Within transition-state theory on r²SCAN+rVV10, the reaction O-H* + Cu(hfac)2 → O-Cu(hfac)* + Hhfac (Cu(hfac)2 = bis(hexafluoroacetylacetonato)copper) on methylated amorphous SiO2 (a model of SiOCH), with 2.8 Si-CH3 and 1.4 OH per nm² (2.90 nm² cell, gas at 10 Pa) (remark: this method missed its lab check on sticking probabilities; one patch of a glass that a learned potential made; the slab may have a lower form) is found to have an Arrhenius activation energy of the reaction from the adsorbed state at 250 °C of 1.29 eV, a log10 of the frequency factor for reaction of the adsorbed molecule in s⁻¹ at 250 °C of 12.7, a lg(k/s⁻¹) for the reaction starting from the adsorbed state, 250 °C of 0.3 and a log10 of the probability of reaction per gas-surface collision at 250 °C of -7.3.
Within rev-vdW-DF2//r²SCAN+rVV10, MoCl5 adsorbed on a full inhibitor layer of butyltrihydroxysilane (bound by Si(nBu)(OH)3 → SiC4H11O3* + ½ H2; 5.2 per nm²) on bare Mo(110) slab (1.54 nm² of surface per supercell) (remark: not checked against measurements; the adsorbed precursor is ionized, so this holds only at about one per cell; the reference layer relaxed to a lower form) is found to have a molecular ΔE_ads (negative for binding) of -1.39 eV.